First-principles data

Q: What does vdW-DF2 give for Sn₃PbSe₃S in #123?
A: The average volume per atom is 31.7 Å³ per atom.

Q: What does GGA-PBEsol give for ordered Si₀.₅Ge₀.₅C in #8?
A: The average volume per atom is 11.1 Å³ per atom.

Task: estimate the GGA-PBEsol result for YScF₆ in #225.
Answer: average volume per atom 18.2 Å³ per atom

Task: estimate the MACE-MPA-0 (machine-learned potential) result for ordered Hf₀.₇₅Zr₀.₂₅N in #44.
Answer: average volume per atom 11.8 Å³ per atom